Simulation summary

Compound & Symmetry & Functional & Lowest optical phonon frequency at Γ (imaginary shown as negative) [cm^-1] \\
\hline
monoclinic SbO$_{2}$F & Cc, No. 9 & PET-OMat-S+D3(BJ) (machine-learned potential) & 161.1 \\